Simulation summary

Calculations on an atomically thin sheet of GeS₂ (uniaxially strained in-plane by +3%, normal to a shortest lattice vector, remaining dimensions unchanged) with vdW-DF-cx yield a strain energy of 8.185 meV per atom and a uniaxial stress (tension positive) of 2.060 N/m.
With GGA-PBE, we obtain for trigonal Pb₂TlIr₂ [P-3m1] (+1.2% uniaxial strain parallel to [0001]) (remark: doubtful: it includes the strain energy of another functional's geometry) a strain energy of -3.265 meV per atom.
Calculations on InSb (-1.2% uniaxial strain parallel to [111]) with GGA-PBEsol yield a strain energy of 0.946 meV per atom and a tension-positive uniaxial stress of -0.757 GPa.
With GGA-PBE, we obtain for CuPt-ordered InGaAs2 [R3m] (+1% biaxial strain in the (0001) plane) a strain energy of 1.587 meV per atom and a mean in-plane stress (negative in compression) of 1.134 GPa.
With PET-OMat-S (machine-learned potential), we obtain for monoclinic AlGa₃In₂As₆ [Cm] ([100] axis strained by +2%, remaining dimensions unchanged) a strain energy of 3.482 meV per atom and a tension-positive uniaxial stress of 2.141 GPa.
With PET-MAD-S 1.6+D3(BJ) (machine-learned potential), we obtain for CuAu-ordered Al₀.₅Ga₀.₅N [P-4m2] (+1% isotropic strain within the (001) plane) a strain energy of 2.003 meV per atom and a mean in-plane stress (negative in compression) of 2.841 GPa.
With GGA-PBEsol, we obtain for rhombohedral ordered Si₀.₅Ge₀.₅ [R-3m] (under biaxial strain of -1.5% in the (11-20) plane, other dimensions fixed) a strain energy of 6.500 meV per atom and a mean in-plane stress (negative in compression) of -3.252 GPa.
Calculations on tetragonal ordered Mg₀.₅Zn₀.₅O [P-4m2] (-1% isotropic strain within the (001) plane) with SCAN yield a strain energy of 1.300 meV per atom and a mean in-plane stress (negative in compression) of -1.306 GPa.
Calculations on trigonal Zn₃S₂Se [P3m1] (-1% isotropic strain within the (0001) plane) with PET-OMat-S (machine-learned potential) yield a strain energy of 1.796 meV per atom and a mean in-plane stress (negative in compression) of -1.376 GPa.
Calculations on tetragonal MgBe₃O₄ [I-42m] (-1% isotropic strain within the (100) plane) with MACE-MPA-0 (machine-learned potential) yield a strain energy of 1.283 meV per atom and a mean in-plane stress (negative in compression) of -2.536 GPa.
Calculations on RbNb2O5 [Cmmm] (-2.25% biaxial strain in the (001) plane) with PET-MAD-S 1.6 (machine-learned potential) yield a strain energy of 16.57 meV per atom and a mean in-plane stress (negative in compression) of -9.700 GPa.
Calculations on ScInN2 [P3m1] (-3% biaxial strain in the (0001) plane) with GGA-PBE yield a strain energy of 20.20 meV per atom and a mean in-plane stress (negative in compression) of -7.293 GPa.